crystal	system	theory	remark	result
the gas-phase protolysis Cu(Me-amd) + N2H4 → Cu(NH2NH) + HMe-amd	HMe-amd: N,N'-dimethylacetamidine, Me-amd: N,N'-dimethylacetamidinate	PW6B95-D3(BJ)//ωB97X-D3(BJ)	the same calculation in ωB97M-V missed its lab check on activation energies; the saddle lies below the separated products	activation enthalpy ΔH‡ at 298 K for the singlet pathway from isolated reactants -70.6 kJ/mol
antipolar orthorhombic HfO₂ (Pbca) with 6.25 cat.% Gd, 3.12 cat.% Si and charge-compensating oxygen vacancies (1.56% of O sites)	stress-free, one quasi-random Hf29Gd2SiO63 cell	HSE06 on r2SCAN+rVV10 geometries	not checked against measurements; 4f levels left out	calculated band-gap energy (counting any defect levels) 5.9 eV
amorphous SiO₂ with 4.1 OH groups/nm²	C atom (bonded to 3 H and In; C-In 2.18 Å; one of 2 alike) of intact adsorbed InMe3, coverage 0.69 per nm²	r2SCAN on r2SCAN+rVV10 geometries	one small patch, and a learned potential made the glass; the surface is metastable, as it has a lower form	initial-state Bader charge of C (no core hole) -0.39 e; C Bader charge (core-hole state, incl. hole charge) -1.23 e; Bader electron gain ΔN of the adsorbate in response to core ionization (overestimates the transferred charge) 0.08
a shorted capacitor of polar (Pca21) HfO2 (001) between Mo(110) electrodes	6 cation planes thick, bcc Mo strained to fit the film, abrupt single-domain model, polarization counted from cubic fluorite	PBEsol with a finer k-mesh on r2SCAN+rVV10 geometries	the same calculation in HSE06 missed its lab check; the film is so thin that its interfaces distort its middle	electron SBH at the interface on the tail side of the polarization vector 1.71 eV; n-type SBH (polarization into the interface) 1.92 eV; hole Schottky barrier height with polarization pointing away from the interface 2.72 eV; p-type Schottky barrier with polarisation pointing towards the interface 2.52 eV
amorphous InGaZnO4 of low density (4.75 g/cm³)	In atom (neighbours O at 2.09, 2.11, 2.14, 2.14 and 2.29 Å; nearest metal Ga at 3.08 Å; 3.05 Å from the defect) at an O vacancy holding two H (charge +1; as H2; the missing O was bonded to 1 Ga and 2 Zn; nearest metals Ga at 1.8 Å, Zn at 2.6 Å, Zn at 2.8 Å, In at 3.1 Å and Ga at 3.7 Å)	LAK on r2SCAN geometries	not checked against measurements; a learned potential made the glass; the structure isn't a minimum in HSE06; the isotropic part lacks core polarization; this form is never the stable one in HSE06	isotropic part of the ¹¹⁵In hyperfine tensor -33.1 MHz; ¹¹⁵In hyperfine coupling tensor principal component (smallest in magnitude) -30.6 MHz; middle eigenvalue of the In-115 hyperfine matrix (ordered by magnitude) -33.4 MHz; strongest principal hyperfine coupling to the indium-115 nucleus -35.3 MHz
gas-phase reaction Sn(NMe2)4 + H2S → Sn(NMe2)3(SH) + HNMe2	-	ωB97M(2)//PBE0-D3(BJ)	not checked against measurements	enthalpy change of the reaction at 298 K -61.1 kJ/mol
As(NMe2)3 adsorbed on hydroxylated α-Al2O3(0001), with 15.3 bridging OH per nm²	coverage 0.73 per nm², intact	r2SCAN+rVV10	-	shortest O-H···N hydrogen bond length, from surface H to acceptor N 2.21 Å; maximum change in As–N bond length upon adsorption 0.018 Å; maximum change in C–N bond length upon adsorption 0.011 Å
isolated system of one neutral calcium atom and one neutral xenon atom	lowest electronic state found	scalar-relativistic r2SCAN	-	HOMO eigenvalue at an interatomic distance of 0.25 Å -4.75 eV; HOMO eigenvalue at an interatomic distance of 0.3 Å -4.57 eV; HOMO eigenvalue at an interatomic distance of 0.35 Å -3.79 eV; HOMO eigenvalue at an interatomic distance of 0.4 Å -4.59 eV; HOMO eigenvalue at an interatomic distance of 0.45 Å -4.50 eV; HOMO eigenvalue at an interatomic distance of 0.5 Å -5.00 eV
free-standing ZrO₂ slab (parent phase: polar orthorhombic Pca21, orientation: (101), cation layers: 8)	polar axis c, with 1 × (F⁻ added on the positive face and H⁺ added on the negative face) per 37 Å² cell	r2SCAN+rVV10	not checked against measurements	layer-averaged bond length for cation layer 1 (layer 1 at the positive polar face) 2.074 Å; layer-averaged bond length for cation layer 2 (layer 1 at the positive polar face) 2.169 Å; layer-averaged bond length for cation layer 3 (layer 1 at the positive polar face) 2.160 Å; layer-averaged bond length for cation layer 4 (layer 1 at the positive polar face) 2.151 Å; layer-averaged bond length for cation layer 5 (layer 1 at the positive polar face) 2.150 Å; layer-averaged bond length for cation layer 6 (layer 1 at the positive polar face) 2.148 Å
heavily silicon-doped GaN (P63mc, 6.25% of the gallium replaced, 2.7×10²¹ dopant atoms/cm³)	periodic array of neutral dopants, at the undoped r2SCAN lattice, no spin-orbit coupling	TASK on r2SCAN geometries	not checked against measurements	rigid-band Fermi level above the CBM of the pristine host at the same electron density 1.897 eV; density of states at the Fermi energy for a rigid-band model of the pristine host with equal electron density 3.5e+21 per eV per cm³
rutile-phase TiO₂ doped substitutionally with 1 Mg in place of Ti and interstitially with 2 H per 16 formula units	lowest arrangement found, stress-free, space group P-1, the ideal rutile cell's axes a ≤ b, single domain at 0 K and fixed strain	r2SCAN+rVV10 with PBEsol's Born charges and ε∞	this method missed its lab check; the rutile cell can't hold a distortion that may lower it; functionals disagree over twofold along one direction; functionals disagree on whether it's polar; undoped rutile TiO2 comes out much too soft	smallest principal component of the static permittivity tensor 108; second-largest principal static dielectric constant 139; static relative permittivity εr (maximum principal value) 334
amorphous HfO2 with 6.7 OH per nm²	reaction C2H5O* + H2 → EtOH + H* at a full inhibitor layer of ethanol (bound by EtOH + OH* → C2H5O* + H2O; 5.9 per nm²), 1.19 nm² cell, gas at 10 Pa	transition-state theory on rev-vdW-DF2//r2SCAN+rVV10	r2SCAN+rVV10 missed its lab check on layers' densities and losses; one patch of a glass that a learned potential made; the reference surface relaxed to a lower form	base-10 logarithm of the per-site net rate in s⁻¹ at 150 °C, assuming no competing reactions -11.8; base-10 logarithm of the per-site net rate in s⁻¹ at 250 °C, assuming no competing reactions -8.5; base-10 logarithm of the per-site net rate in s⁻¹ at 350 °C, assuming no competing reactions -6.6; base-10 logarithm of the per-site net rate in s⁻¹ at 450 °C, assuming no competing reactions -5.3